Ga4B2P5Sb (P3m1) was studied in PET-OMat-S (machine-learned potential), where its bulk modulus K equals 83 GPa. Cu3Ag2In (C2) was studied in SevenNet-0 (machine-learned potential) (remark: doubtful: it relaxed to a cell whose proportions differ from the given one's by over 8%), where its bulk modulus K equals 100 GPa. V4Ni3 (P6/mmm) was studied in MACE-MPA-0 (machine-learned potential), where its bulk modulus K equals 171 GPa. Ti5Ga (Cmmm) was studied in hybrid DFT (HSE06), where its bulk modulus K equals 125 GPa.